DFT results

Task: estimate the PET-MAD-S 1.6 (machine-learned potential) result for In2GaAl2Sb5 (R3m, no. 160).
Answer: min. optical phonon freq. at Γ (imag. as negative) 27.84 cm^-1

Task: estimate the PBEsol result for PtNiSi2 (Pmc21, no. 26) (at 5 GPa).
Answer: min. optical phonon freq. at Γ (imag. as negative) 84.99 cm^-1

Q: What does MACE-MPA-0 (machine-learned potential) give for PbTi2ZrO6 (I-42m, no. 121)?
A: The min. optical phonon freq. at Γ (imag. as negative) is -193.8 cm^-1.

Q: What does PBE give for CdZnO2 (P3m1, no. 156)?
A: The min. optical phonon freq. at Γ (imag. as negative) is 66.72 cm^-1.

Task: estimate the rev-vdW-DF2 result for LiBr (I4/mmm) (on the lattice of LiCl).
Answer: min. optical phonon freq. at Γ (imag. as negative) 65.04 cm^-1

Task: estimate the Stillinger-Weber (force field) result for Cd2HgSeTe2 (I-4m2, no. 119).
Answer: min. optical phonon freq. at Γ (imag. as negative) 53.89 cm^-1

Q: What does PBE give for ZrAl2 (Fd-3m) (remark: doubtful: differences from other cells or methods may come from unequal k-meshes, smearings or other settings)?
A: The min. optical phonon freq. at Γ (imag. as negative) is 152.2 cm^-1.

Task: estimate the MACE-MPA-0 (machine-learned potential) result for Ni2PCl (P-4m2, no. 115) (under biaxial strain of +3% in the (001) plane).
Answer: min. optical phonon freq. at Γ (imag. as negative) 89.22 cm^-1